DFT results

Task: estimate the r2SCAN+U result for BaEr2NiO5 (space group Immm).
Answer: K_0 152 GPa

Task: estimate the r2SCAN+U result for Mg2VO3 (space group P-3m1).
Answer: net magnetization 0.00 Bohr magnetons per atom

Q: What does r2SCAN+rVV10 give for Ga4As3P (space group P-43m)?
A: The K_0 is 78 GPa.

Q: What does DFT-r2SCAN give for the Hf2CoIn (10-1) surface (space group C2/m) (nonmagnetic calculation)?
A: The work function φ is 4.17 eV.

Q: What does DFT-r2SCAN give for Sc3GaO6 (space group R-3)?
A: The enthalpy of formation is -3.40 eV atom⁻¹.

Task: estimate the DFT-r2SCAN result for the Sc4SbS3 (10-16) surface (space group P63/mmc).
Answer: surface formation energy 0.94 J m-2

Q: What does AFQMC on cohesion (with the RPA's size correction) give for CaZrN2 (space group I41/amd)?
A: The E_coh (AFQMC) is 6.017 eV atom⁻¹ and the relative correlation contribution to the cohesive energy is 42 %.

Task: estimate the DFT-r2SCAN result for Ca3LaCr2Ti2O12 (space group P1).
Answer: net magnetization 0.00 Bohr magnetons per atom